Computed values

[HSE06] Sr2CrRuO5 (I4mm): band gap by HSE06 = 0.35 eV